Relaxed structures from a DFT study of these cases:
- a 2-atom Bi cluster on Ru(0001), with a full layer of H in fcc hollows
- a single Bi adatom on Ru(0001), with a full layer of H in fcc hollows
- a 3-atom Bi cluster on Ru(0001), with a full layer of H in fcc hollows
- a 4-atom Bi cluster on Ru(0001), with a full layer of H in fcc hollows
- a 5-atom Bi cluster on Ru(0001), with a full layer of H in fcc hollows
- a 6-atom Bi cluster on Ru(0001), with a full layer of H in fcc hollows

They can include metastable forms and reference structures, such as a clean host or a free molecule. Learned potentials proposed many of the starting structures, and made any amorphous part.

A slab (Bi3H16Ru64), relaxed in r2SCAN+rVV10 with the first 32 atoms held:
83
Lattice="10.788 0 0 -5.394 9.3427 0 0 0 25.9" pbc="T T F"
Ru -0.002 1.559 2
Ru 2.695 1.559 2
Ru 5.392 1.559 2
Ru 8.089 1.559 2
Ru -1.35 3.894 2
Ru 1.347 3.894 2
Ru 4.044 3.894 2
Ru 6.741 3.894 2
Ru -2.699 6.23 2
Ru -0.002 6.23 2
Ru 2.695 6.23 2
Ru 5.392 6.23 2
Ru -4.047 8.566 2
Ru -1.35 8.566 2
Ru 1.347 8.566 2
Ru 4.044 8.566 2
Ru 1.347 0.78 4.126
Ru 4.044 0.78 4.126
Ru 6.741 0.78 4.126
Ru 9.438 0.78 4.126
Ru -0.002 3.116 4.126
Ru 2.695 3.116 4.126
Ru 5.392 3.116 4.126
Ru 8.089 3.116 4.126
Ru -1.35 5.452 4.126
Ru 1.347 5.452 4.126
Ru 4.044 5.452 4.126
Ru 6.741 5.452 4.126
Ru -2.699 7.787 4.126
Ru -0.002 7.787 4.126
Ru 2.695 7.787 4.126
Ru 5.392 7.787 4.126
Ru 0.003 1.558 6.216
Ru 2.695 1.559 6.229
Ru 5.386 1.558 6.215
Ru 8.089 1.565 6.23
Ru -1.348 3.893 6.237
Ru 1.35 3.891 6.216
Ru 4.04 3.891 6.216
Ru 6.736 3.893 6.236
Ru -2.7 6.234 6.236
Ru -0.007 6.228 6.23
Ru 2.695 6.199 6.231
Ru 5.397 6.228 6.231
Ru -4.046 8.571 6.216
Ru -1.353 8.572 6.216
Ru 1.319 8.582 6.231
Ru 4.07 8.582 6.231
H 1.386 7.036 7.497
H 4.001 7.033 7.497
H 2.691 9.297 7.497
Ru 1.358 0.788 8.331
Ru 4.03 0.788 8.331
Ru 0.006 3.111 8.322
Ru 2.694 3.102 8.331
Ru 5.384 3.111 8.323
Ru 8.088 3.152 8.336
Ru -1.382 5.435 8.336
Ru 6.771 5.434 8.336
Ru -2.699 7.797 8.323
Ru 6.712 0.826 8.438
Ru 9.464 0.826 8.438
Ru 1.321 5.406 8.438
Ru 4.069 5.406 8.438
Ru -0.056 7.789 8.438
Ru 5.445 7.788 8.439
Ru 2.695 7.787 8.6
H 0.044 0.029 9.401
H 2.694 0.005 9.378
H 5.344 0.029 9.402
H 1.35 2.336 9.378
H 4.041 2.337 9.378
H -1.288 2.373 9.393
H 6.675 2.373 9.395
H -0.002 4.601 9.393
H 2.694 4.62 9.401
H 5.388 4.599 9.395
H -2.698 4.672 9.41
H -3.985 7.049 9.395
H -1.414 7.047 9.395
Bi 8.089 0.351 10.735
Bi 1.044 6.834 10.735
Bi 4.346 6.834 10.736

A slab (Bi3H16Ru64), relaxed in r2SCAN+rVV10 with the first 32 atoms held:
83
Lattice="10.788 0 0 -5.394 9.3427 0 0 0 25.9" pbc="T T F"
Ru -0.002 1.559 2
Ru 2.695 1.559 2
Ru 5.392 1.559 2
Ru 8.089 1.559 2
Ru -1.35 3.894 2
Ru 1.347 3.894 2
Ru 4.044 3.894 2
Ru 6.741 3.894 2
Ru -2.699 6.23 2
Ru -0.002 6.23 2
Ru 2.695 6.23 2
Ru 5.392 6.23 2
Ru -4.047 8.566 2
Ru -1.35 8.566 2
Ru 1.347 8.566 2
Ru 4.044 8.566 2
Ru 1.347 0.78 4.126
Ru 4.044 0.78 4.126
Ru 6.741 0.78 4.126
Ru 9.438 0.78 4.126
Ru -0.002 3.116 4.126
Ru 2.695 3.116 4.126
Ru 5.392 3.116 4.126
Ru 8.089 3.116 4.126
Ru -1.35 5.452 4.126
Ru 1.347 5.452 4.126
Ru 4.044 5.452 4.126
Ru 6.741 5.452 4.126
Ru -2.699 7.787 4.126
Ru -0.002 7.787 4.126
Ru 2.695 7.787 4.126
Ru 5.392 7.787 4.126
Ru -0.004 1.552 6.222
Ru 2.686 1.564 6.215
Ru 5.4 1.558 6.221
Ru 8.088 1.559 6.227
Ru -1.351 3.895 6.234
Ru 1.351 3.9 6.222
Ru 4.045 3.898 6.236
Ru 6.741 3.894 6.235
Ru -2.697 6.23 6.235
Ru -0.002 6.232 6.227
Ru 2.701 6.233 6.236
Ru 5.385 6.234 6.235
Ru -4.05 8.563 6.236
Ru -1.346 8.56 6.221
Ru 1.347 8.565 6.223
Ru 4.044 8.559 6.236
Ru 1.35 0.801 8.334
Ru 4.006 0.802 8.307
Ru 9.471 0.803 8.323
Ru 0.002 3.114 8.333
Ru 2.679 3.103 8.334
Ru 5.404 3.092 8.323
Ru 8.097 3.118 8.343
Ru -1.348 5.444 8.343
Ru 1.343 5.411 8.323
Ru 6.766 5.438 8.326
Ru -2.673 7.789 8.323
Ru 6.75 0.795 8.379
Ru 4.055 5.454 8.423
Ru -0.01 7.772 8.38
Ru 2.666 7.804 8.364
Ru 5.396 7.776 8.423
H 5.257 0.08 9.253
H 5.335 4.529 9.349
H 2.707 0.005 9.371
H 10.781 0.001 9.386
H 8.2 0.058 9.358
H -1.345 2.335 9.381
H 1.349 2.336 9.385
H 4.047 2.326 9.371
H 6.74 2.346 9.394
H -2.667 4.654 9.38
H 0.003 4.669 9.382
H 2.694 4.678 9.386
H 1.353 6.885 9.358
H -1.358 7.005 9.394
H -3.951 7.132 9.35
H 3.932 7.074 9.357
Bi 5.351 6.253 10.989
Bi 1.201 8.65 10.975
Bi 3.268 7.457 12.618

A slab (Bi3H16Ru64), relaxed in RPBE with the first 32 atoms held:
83
Lattice="10.788 0 0 -5.394 9.3427 0 0 0 25.9" pbc="T T F"
Ru -0.002 1.559 2
Ru 2.695 1.559 2
Ru 5.392 1.559 2
Ru 8.089 1.559 2
Ru -1.35 3.894 2
Ru 1.347 3.894 2
Ru 4.044 3.894 2
Ru 6.741 3.894 2
Ru -2.699 6.23 2
Ru -0.002 6.23 2
Ru 2.695 6.23 2
Ru 5.392 6.23 2
Ru -4.047 8.566 2
Ru -1.35 8.566 2
Ru 1.347 8.566 2
Ru 4.044 8.566 2
Ru 1.347 0.78 4.126
Ru 4.044 0.78 4.126
Ru 6.741 0.78 4.126
Ru 9.438 0.78 4.126
Ru -0.002 3.116 4.126
Ru 2.695 3.116 4.126
Ru 5.392 3.116 4.126
Ru 8.089 3.116 4.126
Ru -1.35 5.452 4.126
Ru 1.347 5.452 4.126
Ru 4.044 5.452 4.126
Ru 6.741 5.452 4.126
Ru -2.699 7.787 4.126
Ru -0.002 7.787 4.126
Ru 2.695 7.787 4.126
Ru 5.392 7.787 4.126
Ru 8.089 1.544 6.284
Ru -0.004 1.56 6.289
Ru 2.695 1.552 6.251
Ru 5.395 1.56 6.289
Ru -1.337 3.902 6.284
Ru 1.336 3.887 6.272
Ru 4.055 3.887 6.272
Ru 6.728 3.902 6.284
Ru -2.699 6.227 6.289
Ru -0.013 6.224 6.272
Ru 2.695 6.23 6.299
Ru 5.404 6.224 6.272
Ru -4.041 8.569 6.252
Ru -1.356 8.569 6.251
Ru 1.346 8.579 6.272
Ru 4.044 8.579 6.272
H 2.695 4.729 7.61
H 1.395 6.981 7.611
H 3.995 6.981 7.611
Ru 1.353 0.776 8.418
Ru 4.037 0.776 8.418
Ru 6.738 0.814 8.426
Ru 9.441 0.814 8.426
Ru -0.03 3.096 8.426
Ru 5.42 3.096 8.426
Ru 8.089 3.116 8.422
Ru -1.381 5.437 8.426
Ru 6.772 5.437 8.426
Ru -2.699 7.795 8.418
Ru 2.695 3.069 8.482
Ru -0.042 7.811 8.482
Ru 5.433 7.811 8.482
Ru 1.298 5.423 8.715
Ru 4.093 5.423 8.715
Ru 2.695 7.844 8.715
H 0.066 0.041 9.489
H 2.695 0.002 9.492
H 5.325 0.041 9.489
H -1.35 2.337 9.499
H 1.347 2.26 9.489
H 4.044 2.26 9.489
H 6.74 2.337 9.499
H -2.699 4.674 9.499
H -3.98 7.047 9.489
H -1.418 7.047 9.489
H 8.089 0.083 9.554
H -0.072 4.632 9.554
H 5.463 4.632 9.554
Bi 2.695 4.333 10.932
Bi 1.053 7.178 10.932
Bi 4.338 7.178 10.932

A slab (Bi3H16Ru64), relaxed in PBEsol with the first 32 atoms held:
83
Lattice="10.788 0 0 -5.394 9.3427 0 0 0 25.9" pbc="T T F"
Ru -0.002 1.559 2
Ru 2.695 1.559 2
Ru 5.392 1.559 2
Ru 8.089 1.559 2
Ru -1.35 3.894 2
Ru 1.347 3.894 2
Ru 4.044 3.894 2
Ru 6.741 3.894 2
Ru -2.699 6.23 2
Ru -0.002 6.23 2
Ru 2.695 6.23 2
Ru 5.392 6.23 2
Ru -4.047 8.566 2
Ru -1.35 8.566 2
Ru 1.347 8.566 2
Ru 4.044 8.566 2
Ru 1.347 0.78 4.126
Ru 4.044 0.78 4.126
Ru 6.741 0.78 4.126
Ru 9.438 0.78 4.126
Ru -0.002 3.116 4.126
Ru 2.695 3.116 4.126
Ru 5.392 3.116 4.126
Ru 8.089 3.116 4.126
Ru -1.35 5.452 4.126
Ru 1.347 5.452 4.126
Ru 4.044 5.452 4.126
Ru 6.741 5.452 4.126
Ru -2.699 7.787 4.126
Ru -0.002 7.787 4.126
Ru 2.695 7.787 4.126
Ru 5.392 7.787 4.126
Ru 8.089 1.544 6.23
Ru -0.005 1.561 6.232
Ru 2.695 1.55 6.2
Ru 5.396 1.561 6.232
Ru -1.337 3.902 6.23
Ru 1.331 3.883 6.219
Ru 4.06 3.882 6.219
Ru 6.728 3.902 6.23
Ru -2.699 6.226 6.232
Ru -0.02 6.222 6.22
Ru 2.695 6.23 6.242
Ru 5.411 6.222 6.22
Ru -4.04 8.57 6.2
Ru -1.358 8.57 6.2
Ru 1.344 8.585 6.22
Ru 4.046 8.586 6.22
H 2.695 4.712 7.489
H 1.381 6.989 7.489
H 4.01 6.989 7.489
Ru 1.353 0.777 8.314
Ru 4.038 0.777 8.314
Ru 6.736 0.817 8.33
Ru 9.443 0.817 8.33
Ru -0.031 3.093 8.33
Ru 5.422 3.093 8.33
Ru 8.089 3.116 8.318
Ru -1.384 5.437 8.33
Ru 6.775 5.437 8.33
Ru -2.699 7.794 8.314
Ru 2.695 3.063 8.367
Ru -0.047 7.814 8.367
Ru 5.438 7.814 8.367
Ru 1.297 5.423 8.547
Ru 4.094 5.423 8.547
Ru 2.695 7.845 8.547
H 0.056 0.037 9.368
H 2.696 0.002 9.368
H 5.335 0.037 9.368
H 8.09 0.077 9.413
H 1.345 2.27 9.368
H 4.046 2.27 9.368
H 6.742 2.338 9.383
H 9.436 2.338 9.383
H -0.067 4.635 9.413
H 5.458 4.635 9.413
H 8.089 4.671 9.383
H -3.988 7.041 9.368
H -1.409 7.041 9.368
Bi 2.696 4.368 10.731
Bi 1.083 7.161 10.731
Bi 4.308 7.161 10.731

A slab (Bi3H16Ru64), relaxed in RPBE with the first 32 atoms held:
83
Lattice="10.788 0 0 -5.394 9.3427 0 0 0 25.9" pbc="T T F"
Ru -0.002 1.559 2
Ru 2.695 1.559 2
Ru 5.392 1.559 2
Ru 8.089 1.559 2
Ru -1.35 3.894 2
Ru 1.347 3.894 2
Ru 4.044 3.894 2
Ru 6.741 3.894 2
Ru -2.699 6.23 2
Ru -0.002 6.23 2
Ru 2.695 6.23 2
Ru 5.392 6.23 2
Ru -4.047 8.566 2
Ru -1.35 8.566 2
Ru 1.347 8.566 2
Ru 4.044 8.566 2
Ru 1.347 0.78 4.126
Ru 4.044 0.78 4.126
Ru 6.741 0.78 4.126
Ru 9.438 0.78 4.126
Ru -0.002 3.116 4.126
Ru 2.695 3.116 4.126
Ru 5.392 3.116 4.126
Ru 8.089 3.116 4.126
Ru -1.35 5.452 4.126
Ru 1.347 5.452 4.126
Ru 4.044 5.452 4.126
Ru 6.741 5.452 4.126
Ru -2.699 7.787 4.126
Ru -0.002 7.787 4.126
Ru 2.695 7.787 4.126
Ru 5.392 7.787 4.126
Ru -0.004 1.553 6.269
Ru 2.687 1.563 6.263
Ru 5.399 1.556 6.273
Ru 8.088 1.557 6.272
Ru -1.35 3.894 6.278
Ru 1.351 3.9 6.269
Ru 4.045 3.899 6.285
Ru 6.74 3.895 6.281
Ru -2.699 6.23 6.281
Ru -0.001 6.232 6.272
Ru 2.701 6.234 6.284
Ru 5.385 6.234 6.28
Ru -4.051 8.562 6.285
Ru -1.345 8.561 6.273
Ru 1.347 8.565 6.266
Ru 4.043 8.559 6.284
Ru 1.349 0.797 8.427
Ru 4.022 0.793 8.403
Ru 9.465 0.798 8.415
Ru 0.001 3.114 8.426
Ru 2.683 3.105 8.427
Ru 5.401 3.102 8.415
Ru 8.097 3.117 8.433
Ru -1.347 5.444 8.433
Ru 1.345 5.419 8.415
Ru 6.764 5.438 8.414
Ru -2.682 7.787 8.415
Ru 6.744 0.794 8.47
Ru 4.054 5.455 8.533
Ru -0.012 7.778 8.47
Ru 2.671 7.801 8.463
Ru 5.394 7.777 8.533
H 5.259 0.079 9.422
H 2.706 0.007 9.476
H 10.783 0.006 9.502
H 8.192 0.05 9.491
H -1.344 2.337 9.488
H 1.346 2.338 9.494
H 4.045 2.326 9.476
H 6.739 2.345 9.499
H 5.352 4.542 9.484
H -2.673 4.658 9.486
H 0.002 4.668 9.488
H 2.69 4.674 9.502
H 1.356 6.896 9.491
H -1.357 7.006 9.499
H -3.955 7.109 9.485
H 3.924 7.078 9.517
Bi 5.324 6.27 11.218
Bi 1.234 8.631 11.209
Bi 3.272 7.455 12.975

A slab (Bi3H16Ru64), relaxed in PBEsol with the first 32 atoms held:
83
Lattice="10.788 0 0 -5.394 9.3427 0 0 0 25.9" pbc="T T F"
Ru -0.002 1.559 2
Ru 2.695 1.559 2
Ru 5.392 1.559 2
Ru 8.089 1.559 2
Ru -1.35 3.894 2
Ru 1.347 3.894 2
Ru 4.044 3.894 2
Ru 6.741 3.894 2
Ru -2.699 6.23 2
Ru -0.002 6.23 2
Ru 2.695 6.23 2
Ru 5.392 6.23 2
Ru -4.047 8.566 2
Ru -1.35 8.566 2
Ru 1.347 8.566 2
Ru 4.044 8.566 2
Ru 1.347 0.78 4.126
Ru 4.044 0.78 4.126
Ru 6.741 0.78 4.126
Ru 9.438 0.78 4.126
Ru -0.002 3.116 4.126
Ru 2.695 3.116 4.126
Ru 5.392 3.116 4.126
Ru 8.089 3.116 4.126
Ru -1.35 5.452 4.126
Ru 1.347 5.452 4.126
Ru 4.044 5.452 4.126
Ru 6.741 5.452 4.126
Ru -2.699 7.787 4.126
Ru -0.002 7.787 4.126
Ru 2.695 7.787 4.126
Ru 5.392 7.787 4.126
Ru -0.003 1.553 6.213
Ru 2.686 1.564 6.208
Ru 5.399 1.557 6.215
Ru 8.087 1.559 6.219
Ru -1.351 3.895 6.223
Ru 1.351 3.899 6.213
Ru 4.045 3.899 6.227
Ru 6.741 3.896 6.226
Ru -2.699 6.229 6.226
Ru -0.003 6.232 6.219
Ru 2.7 6.234 6.228
Ru 5.386 6.234 6.23
Ru -4.05 8.563 6.227
Ru -1.345 8.561 6.215
Ru 1.347 8.566 6.218
Ru 4.043 8.56 6.228
Ru 1.349 0.8 8.32
Ru 4.011 0.799 8.296
Ru 9.47 0.804 8.309
Ru 0.001 3.114 8.317
Ru 2.68 3.104 8.32
Ru 5.402 3.095 8.31
Ru 8.096 3.118 8.328
Ru -1.349 5.444 8.328
Ru 1.342 5.411 8.309
Ru 6.764 5.438 8.323
Ru -2.676 7.789 8.31
Ru 6.747 0.796 8.364
Ru 4.052 5.455 8.404
Ru -0.012 7.774 8.364
Ru 2.666 7.804 8.355
Ru 5.394 7.778 8.404
H 5.259 0.079 9.27
H 5.339 4.532 9.348
H -3.952 7.127 9.348
H 2.705 0.005 9.353
H 10.781 0.006 9.373
H 8.204 0.058 9.35
H -1.345 2.337 9.364
H 1.347 2.337 9.368
H 4.046 2.328 9.353
H 6.739 2.349 9.379
H -2.67 4.656 9.368
H 0.001 4.668 9.364
H 2.689 4.675 9.373
H 1.356 6.881 9.35
H -1.361 7.004 9.379
H 3.931 7.074 9.36
Bi 1.236 8.63 10.943
Bi 5.349 6.255 10.958
Bi 3.283 7.449 12.616

A slab (Bi4H16Ru64), relaxed in r2SCAN+rVV10 with the first 32 atoms held:
84
Lattice="10.788 0 0 -5.394 9.3427 0 0 0 25.9" pbc="T T F"
Ru -0.002 1.559 2
Ru 2.695 1.559 2
Ru 5.392 1.559 2
Ru 8.089 1.559 2
Ru -1.35 3.894 2
Ru 1.347 3.894 2
Ru 4.044 3.894 2
Ru 6.741 3.894 2
Ru -2.699 6.23 2
Ru -0.002 6.23 2
Ru 2.695 6.23 2
Ru 5.392 6.23 2
Ru -4.047 8.566 2
Ru -1.35 8.566 2
Ru 1.347 8.566 2
Ru 4.044 8.566 2
Ru 1.347 0.78 4.126
Ru 4.044 0.78 4.126
Ru 6.741 0.78 4.126
Ru 9.438 0.78 4.126
Ru -0.002 3.116 4.126
Ru 2.695 3.116 4.126
Ru 5.392 3.116 4.126
Ru 8.089 3.116 4.126
Ru -1.35 5.452 4.126
Ru 1.347 5.452 4.126
Ru 4.044 5.452 4.126
Ru 6.741 5.452 4.126
Ru -2.699 7.787 4.126
Ru -0.002 7.787 4.126
Ru 2.695 7.787 4.126
Ru 5.392 7.787 4.126
Ru 2.695 1.546 6.208
Ru 0.007 1.562 6.22
Ru 5.382 1.562 6.219
Ru 8.089 1.562 6.223
Ru -1.341 3.889 6.239
Ru 1.33 3.886 6.219
Ru 4.06 3.885 6.22
Ru 6.73 3.891 6.239
Ru -2.7 6.226 6.231
Ru -0.01 6.233 6.23
Ru 5.401 6.232 6.231
Ru -4.048 8.572 6.204
Ru -1.351 8.573 6.204
Ru 1.327 8.565 6.238
Ru 4.062 8.566 6.237
Ru 2.695 6.231 6.252
H 2.695 4.719 7.493
H 2.694 9.264 7.524
H 1.416 7.01 7.573
H 3.973 7.01 7.573
Ru 1.36 0.77 8.327
Ru 4.029 0.77 8.328
Ru -0.024 3.101 8.331
Ru 5.414 3.101 8.332
Ru 8.089 3.15 8.334
Ru -1.383 5.432 8.33
Ru 6.773 5.433 8.332
Ru -2.699 7.797 8.311
Ru 6.713 0.822 8.42
Ru 9.464 0.822 8.42
Ru 2.694 3.064 8.368
Ru -0.066 7.795 8.404
Ru 5.455 7.796 8.405
Ru 1.297 5.404 8.566
Ru 4.093 5.404 8.567
Ru 2.695 7.807 8.717
H 0.061 0.041 9.392
H 2.695 0.007 9.39
H 5.328 0.04 9.392
H 1.341 2.269 9.37
H 4.048 2.269 9.37
H -1.288 2.383 9.4
H 6.678 2.383 9.401
H -0.069 4.6 9.419
H 5.458 4.6 9.419
H 8.089 4.672 9.407
H -3.961 7.045 9.377
H -1.438 7.042 9.376
Bi 8.087 0.468 10.751
Bi 2.695 4.332 10.752
Bi 0.934 7.054 10.8
Bi 4.457 7.054 10.8

A slab (Bi4H16Ru64), relaxed in r2SCAN+rVV10 with the first 32 atoms held:
84
Lattice="10.788 0 0 -5.394 9.3427 0 0 0 25.9" pbc="T T F"
Ru -0.002 1.559 2
Ru 2.695 1.559 2
Ru 5.392 1.559 2
Ru 8.089 1.559 2
Ru -1.35 3.894 2
Ru 1.347 3.894 2
Ru 4.044 3.894 2
Ru 6.741 3.894 2
Ru -2.699 6.23 2
Ru -0.002 6.23 2
Ru 2.695 6.23 2
Ru 5.392 6.23 2
Ru -4.047 8.566 2
Ru -1.35 8.566 2
Ru 1.347 8.566 2
Ru 4.044 8.566 2
Ru 1.347 0.78 4.126
Ru 4.044 0.78 4.126
Ru 6.741 0.78 4.126
Ru 9.438 0.78 4.126
Ru -0.002 3.116 4.126
Ru 2.695 3.116 4.126
Ru 5.392 3.116 4.126
Ru 8.089 3.116 4.126
Ru -1.35 5.452 4.126
Ru 1.347 5.452 4.126
Ru 4.044 5.452 4.126
Ru 6.741 5.452 4.126
Ru -2.699 7.787 4.126
Ru -0.002 7.787 4.126
Ru 2.695 7.787 4.126
Ru 5.392 7.787 4.126
Ru -0.005 1.556 6.223
Ru 2.696 1.56 6.229
Ru 5.39 1.56 6.229
Ru 8.092 1.556 6.223
Ru -1.351 3.885 6.226
Ru 1.346 3.895 6.231
Ru 4.043 3.894 6.229
Ru 6.74 3.895 6.231
Ru -2.708 6.236 6.226
Ru 0.007 6.235 6.226
Ru 2.696 6.235 6.224
Ru 5.391 6.235 6.223
Ru -4.052 8.565 6.223
Ru -1.351 8.566 6.231
Ru 1.35 8.564 6.223
Ru 4.044 8.566 6.228
H -2.587 4.739 7.604
H -0.116 4.739 7.604
H -1.352 6.879 7.604
Ru 1.341 0.777 8.317
Ru 4.044 0.818 8.33
Ru 6.745 0.778 8.315
Ru 9.437 0.761 8.329
Ru 2.727 3.098 8.331
Ru 5.36 3.097 8.33
Ru 4.043 5.458 8.317
Ru 2.712 7.798 8.329
Ru 5.375 7.798 8.329
Ru 0.01 3.057 8.42
Ru 8.076 3.057 8.42
Ru 1.404 5.471 8.42
Ru 6.683 5.471 8.419
Ru -2.744 7.828 8.419
Ru 0.043 7.828 8.42
Ru -1.351 5.452 8.834
H 8.09 0.001 9.375
H 10.785 0.002 9.376
H 2.651 0.059 9.376
H 5.435 0.058 9.376
H 1.373 2.271 9.376
H 4.043 2.338 9.412
H 6.713 2.272 9.376
H 9.437 2.27 9.402
H 2.766 4.683 9.376
H 5.32 4.682 9.376
H 1.405 7.043 9.403
H 4.043 7.01 9.376
H 6.682 7.042 9.402
Bi 0.433 4.422 10.791
Bi 7.654 4.423 10.79
Bi -1.352 7.511 10.791
Bi -1.35 5.451 13.048

A slab (Bi4H16Ru64), relaxed in RPBE with the first 32 atoms held:
84
Lattice="10.788 0 0 -5.394 9.3427 0 0 0 25.9" pbc="T T F"
Ru -0.002 1.559 2
Ru 2.695 1.559 2
Ru 5.392 1.559 2
Ru 8.089 1.559 2
Ru -1.35 3.894 2
Ru 1.347 3.894 2
Ru 4.044 3.894 2
Ru 6.741 3.894 2
Ru -2.699 6.23 2
Ru -0.002 6.23 2
Ru 2.695 6.23 2
Ru 5.392 6.23 2
Ru -4.047 8.566 2
Ru -1.35 8.566 2
Ru 1.347 8.566 2
Ru 4.044 8.566 2
Ru 1.347 0.78 4.126
Ru 4.044 0.78 4.126
Ru 6.741 0.78 4.126
Ru 9.438 0.78 4.126
Ru -0.002 3.116 4.126
Ru 2.695 3.116 4.126
Ru 5.392 3.116 4.126
Ru 8.089 3.116 4.126
Ru -1.35 5.452 4.126
Ru 1.347 5.452 4.126
Ru 4.044 5.452 4.126
Ru 6.741 5.452 4.126
Ru -2.699 7.787 4.126
Ru -0.002 7.787 4.126
Ru 2.695 7.787 4.126
Ru 5.392 7.787 4.126
Ru 2.695 1.549 6.256
Ru 0.006 1.562 6.266
Ru 5.385 1.562 6.266
Ru 8.089 1.559 6.271
Ru -1.343 3.891 6.286
Ru 1.335 3.888 6.267
Ru 4.056 3.888 6.267
Ru 6.733 3.891 6.286
Ru -2.699 6.226 6.277
Ru -0.006 6.232 6.279
Ru 2.695 6.234 6.3
Ru 5.397 6.232 6.279
Ru -4.048 8.571 6.251
Ru -1.349 8.571 6.251
Ru 1.331 8.565 6.284
Ru 4.06 8.565 6.284
H 2.695 4.728 7.578
H 2.695 9.248 7.613
H 1.427 7.008 7.666
H 3.963 7.009 7.665
Ru 1.356 0.77 8.412
Ru 4.035 0.77 8.412
Ru -0.022 3.102 8.415
Ru 5.412 3.102 8.415
Ru 8.089 3.147 8.43
Ru -1.378 5.434 8.42
Ru 6.768 5.435 8.42
Ru -2.699 7.793 8.397
Ru 6.712 0.819 8.521
Ru 9.467 0.819 8.521
Ru 2.695 3.064 8.47
Ru -0.06 7.797 8.506
Ru 5.451 7.797 8.506
Ru 1.299 5.404 8.688
Ru 4.092 5.404 8.688
Ru 2.695 7.804 8.864
H 0.064 0.04 9.515
H 2.695 0.005 9.483
H 5.327 0.04 9.515
H 1.341 2.269 9.483
H 4.05 2.269 9.483
H -1.287 2.389 9.513
H 6.678 2.389 9.513
H -0.074 4.598 9.541
H 5.465 4.598 9.541
H 8.09 4.67 9.509
H -3.958 7.04 9.491
H -1.439 7.04 9.491
Bi 8.089 0.505 10.918
Bi 2.695 4.316 10.924
Bi 0.911 7.06 10.978
Bi 4.479 7.06 10.978

A slab (Bi4H16Ru64), relaxed in PBEsol with the first 32 atoms held:
84
Lattice="10.788 0 0 -5.394 9.3427 0 0 0 25.9" pbc="T T F"
Ru -0.002 1.559 2
Ru 2.695 1.559 2
Ru 5.392 1.559 2
Ru 8.089 1.559 2
Ru -1.35 3.894 2
Ru 1.347 3.894 2
Ru 4.044 3.894 2
Ru 6.741 3.894 2
Ru -2.699 6.23 2
Ru -0.002 6.23 2
Ru 2.695 6.23 2
Ru 5.392 6.23 2
Ru -4.047 8.566 2
Ru -1.35 8.566 2
Ru 1.347 8.566 2
Ru 4.044 8.566 2
Ru 1.347 0.78 4.126
Ru 4.044 0.78 4.126
Ru 6.741 0.78 4.126
Ru 9.438 0.78 4.126
Ru -0.002 3.116 4.126
Ru 2.695 3.116 4.126
Ru 5.392 3.116 4.126
Ru 8.089 3.116 4.126
Ru -1.35 5.452 4.126
Ru 1.347 5.452 4.126
Ru 4.044 5.452 4.126
Ru 6.741 5.452 4.126
Ru -2.699 7.787 4.126
Ru -0.002 7.787 4.126
Ru 2.695 7.787 4.126
Ru 5.392 7.787 4.126
Ru 2.695 1.546 6.202
Ru 0.008 1.564 6.213
Ru 5.383 1.564 6.213
Ru 8.089 1.566 6.219
Ru -1.344 3.89 6.233
Ru 1.33 3.883 6.215
Ru 4.061 3.884 6.215
Ru 6.734 3.889 6.233
Ru -2.698 6.225 6.224
Ru -0.013 6.231 6.225
Ru 2.695 6.231 6.246
Ru 5.404 6.231 6.225
Ru -4.046 8.572 6.2
Ru -1.351 8.571 6.2
Ru 1.326 8.566 6.232
Ru 4.065 8.566 6.232
H 2.695 4.709 7.465
H 1.405 7.007 7.536
H 3.986 7.007 7.536
H 2.696 9.28 7.49
Ru 1.357 0.771 8.312
Ru 4.035 0.771 8.311
Ru -0.022 3.101 8.321
Ru 5.413 3.101 8.32
Ru 8.09 3.147 8.337
Ru -1.38 5.434 8.327
Ru 6.771 5.433 8.326
Ru -2.699 7.794 8.298
Ru 6.707 0.82 8.401
Ru 9.472 0.82 8.402
Ru 2.696 3.059 8.357
Ru -0.069 7.799 8.39
Ru 5.46 7.799 8.389
Ru 1.296 5.403 8.532
Ru 4.095 5.403 8.532
Ru 2.695 7.806 8.665
H 0.059 0.034 9.392
H 2.695 0.005 9.365
H 5.332 0.033 9.392
H 1.34 2.277 9.365
H 4.051 2.277 9.366
H -1.299 2.386 9.394
H 6.69 2.386 9.394
H -0.072 4.605 9.411
H 5.463 4.605 9.411
H -2.698 4.672 9.397
H -3.965 7.031 9.373
H -1.432 7.031 9.373
Bi 8.09 0.459 10.726
Bi 2.695 4.35 10.729
Bi 0.958 7.059 10.776
Bi 4.432 7.059 10.776
